Calculated properties

MnB [Cmcm], at 600 K; r2SCAN meta-GGA; median MFP of heat-carrying phonons 55 nm; median vg of heat-carrying phonons 4.7 km s⁻¹; κ-weighted median phonon relaxation time 11 ps
LiInMo2O8 [C2/c], at 300 K; r2SCAN meta-GGA; median MFP of heat-carrying phonons 18 nm; median vg of heat-carrying phonons 2.8 km s⁻¹; κ-weighted median phonon relaxation time 6.2 ps
BaCa2O8V2 [R-3], at a temperature of 300 K; r2SCAN meta-GGA; median MFP of heat-carrying phonons 6.1 nm; median vg of heat-carrying phonons 2.5 km s⁻¹; κ-weighted median phonon relaxation time 3.0 ps
KLi6O6Ta [R-3m], at a temperature of 600 K; r2SCAN meta-GGA; median MFP of heat-carrying phonons 9.9 nm; median vg of heat-carrying phonons 3.2 km s⁻¹; κ-weighted median phonon relaxation time 3.6 ps